Computed values

As₂BGa (R3m), biaxially strained by +1.6% in the (0001) plane by DFT-r2SCAN -> E(ε) − E(0) 5.845 meV/atom, mean in-plane normal stress in the tension-positive convention 3.138 GPa